Calculated properties

[HSE06 hybrid DFT] TaWN in P31m, No. 157, carbon dopant on a nitrogen site (site 2 of 2), 1-in-9 replacement: DOS near EF (about ±0.4 eV) = 0.348 states/eV per atom
[r²SCAN+D3(BJ)] Cd3Sn3WO12 in R3, No. 146, neutral cadmium vacancy, supercell size: 38 atoms: M_tot per cell = 2 μB, maximum site-projected spin moment = 0.690 μB
[r²SCAN+SOC] Hf2Pd3Ag in P4mm, (110) surface, 4.8 Å film (remark: doubtful: it includes the strain energy of another functional's geometry): surface energy γ = 1.60 J m-2
[HSE06 hybrid DFT] VPd2Au (11-20) surface in R3m, No. 160, film thickness 8.3 Å (remark: doubtful: it includes the strain energy of another functional's geometry): surface energy γ = 1.36 J m-2
[SevenNet-l3i5+D3(BJ) (machine-learned potential)] Ag4BiSb3O4S4 in I4mm, No. 107: maximum zone-centre vibrational frequency of the computational cell = 467.5 1/cm
[r2SCAN meta-GGA] In4GaAl3P8 in Cm, No. 8, tin dopant on an aluminum site (site 2 of 2), 1-in-6 replacement: cell length a = 13.98 angstrom, unit-cell parameter b = 8.098 angstrom, c-axis length = 7.013 angstrom, average distance from the impurity site to the 4 nearest atoms = 2.564 angstrom, relative change in mean atomic volume = 1.970 %
[PET-MAD-S 1.6 (machine-learned potential)] Ta2NbW5 in I4/mmm: GH = 83.75 GPa, polycrystalline Young's modulus (Hill) = 219.2 GPa, c11 = 303.8 GPa, c12 = 129.4 GPa, c13 = 140.8 GPa, c33 = 291.0 GPa
[DFT-LDA] TiAl2 in I41/amd, Ni substituting for Ti, 1 in 8 (remark: doubtful: it includes the strain energy of another functional's geometry): ΔE_sub = 1.04 eV
[SG4] SnSi3 in P3m1, No. 156, neutral tin vacancy (site 2 of 2), supercell size: 32 atoms (remark: doubtful: a label or description may not fit the structure that was computed): DOS near EF (about ±0.4 eV) = 0.154 states/eV per atom
[OFR2] Cr2Co3Ni3S8 in F222, No. 22: DOS near EF (about ±0.4 eV) = 0.744 states/eV per atom, DOS spin polarization near EF = -14.31 %, maximum site-projected spin moment = 1.469 μB
[r2SCAN meta-GGA] Li4Y3LuPt4Ge4 in P-43m, No. 215 (remark: doubtful: the cell isn't fully relaxed): electron effective mass = 0.50 m₀
[rMS-RPBEl] Hf2NbVN4 (010) surface in Cm, No. 8, film thickness 6.2 Å: DOS near EF (about ±0.2 eV) = 0.385 states/eV per atom
[r2SCAN meta-GGA] Ti2MoSi2 in P4/mbm, No. 127, tungsten dopant on a molybdenum site, 1-in-6 replacement: ΔE_sub = 0.25 eV
[r2SCAN meta-GGA] TaNb2P3 in Cm, No. 8: theoretical highest occupied to lowest unoccupied eigenvalue gap = 0.000 eV
[r²SCAN+SOC] Ca4SnP in P4/mmm, No. 123, neutral calcium on the tin site, 24-atom host supercell, chemical potentials taken from the elemental phases (remark: doubtful: it includes the strain energy of another functional's geometry): formation energy = 5.77 eV
[DFT (PBEsol)] Mg2GaPN4 in Pmn21, No. 31, copper dopant on a magnesium site, 12.5% Cu doping: M_tot per cell = 1 μB, maximum site-projected spin moment = 0.386 μB
[r²SCAN+rVV10+SOC] CaAuAs in P-6m2, (11-20) surface, 15.2 Å film: DOS near EF (about ±0.2 eV) = 0.244 states/eV per atom
[PET-OMAD-S (machine-learned potential)] PtAl3 in Cmcm, No. 63, neutral platinum vacancy, in the aluminum-rich limit, using a cell of 32 atoms: formation energy = 1.21 eV
[DFT (PBEsol)] Au2Zn2Al, (010) slab, slab thickness of about 14 Å, indexed in the ordered cell, Au atoms nearest the surface replaced with Cu (remark: doubtful: the cells may differ in a second way, such as a distortion that only some of them made, so their differences needn't come from the stated change): mean nearest-neighbor separation = 2.558 angstrom, vertical distance between the top and bottom atoms = 11.63 angstrom, substituent–host NN distance in the slab = 2.455 angstrom
[r2SCAN meta-GGA] Ba2WO5 in Pnma, No. 62, manganese dopant on a tungsten site, 1-in-4 replacement: ΔE_sub = 5.51 eV
[r²SCAN+rVV10] TaMo4CN4 in P3m1, No. 156, oxygen dopant on a carbon site, 1-in-4 replacement: ΔE_sub = -0.52 eV
[HSE06 hybrid DFT] Sr2SbSnAs in P-1, No. 2: theoretical largest spacing between adjacent energy levels near the Fermi level = 0.731 eV, theoretical highest occupied to lowest unoccupied eigenvalue gap = 0.731 eV
[HSE06 hybrid DFT] BaLaPd2Sb2 in P-3m1, Pb substituting for Sb, 1 in 8: DOS near EF (about ±0.4 eV) = 0.286 states/eV per atom
[HSE06 hybrid DFT] NaTmS2O8 (010) surface in P21/m, No. 11, film thickness 6.9 Å: ionization potential = 8.77 eV